First-principles data

| Crystal | Symmetry | System | Method | Remark | Result |
|---|---|---|---|---|---|
| the Σ3 (771)/(113)[1-10] asymmetric tilt grain boundary in diamond-cubic Ge | - | - | HSE06 | from thin grains and few k-points, so it can be tenths of an eV off; a lower structure may exist | computed forbidden gap 0.32 eV; energy of the highest occupied state relative to the bulk valence-band top 0.04 eV; lowest unoccupied state energy referenced to the bulk conduction-band minimum -0.33 eV |
| Si | Fd-3m | in shear on (110) along [1-10], other stresses relaxed | HSE06 on r2SCAN geometries | on a coarse k-mesh that may miss the band edges | band gap at the r2SCAN maximum stress 0.00 eV |